Task: estimate the PBEsol ΔSCF on r2SCAN+rVV10 geometries result for a surface Ir atom (bonded to 9 Ir, and to C of the adsorbate; 1.1 Å below the adsorbate-free surface's top heavy atom) beside intact adsorbed (1,3-cyclohexadiene)(methylcyclopentadienyl)iridium on Ir(111) with a quarter monolayer of O adsorbed at fcc hollows in a (2×2) pattern (coverage 0.98 per nm²) (remark: its lab check passed, but had no case like this; partly dissociated, with a bond stretched by over 18%; a bond of the surface opens).
Answer: core-level Ir 4f7/2 binding-energy shift (relative to the substrate's own line) -0.39 eV